r2SCAN+rVV10 gives amorphous In75Zn19Sn6 oxide (remark: a learned potential made the glass) a harmonic heat capacity at 500 K of 0.432 J/g·K and a harmonic heat capacity at 600 K of 0.443 J/g·K.